Formula & Symmetry & Case & Method & Remark & Result \\
\hline
AlBaSiF & P4/nmm & neutral Si vacancy (VSi), 32-atom cell & vdW-DF2 & doubtful & total magnetization of the cell 0.001 Bohr magnetons \\
Ca2MnBr6 & - & neutral Mn-on-Ca antisite in a sheet, 27-atom cell & HSE12s & - & IP 7.94 eV \\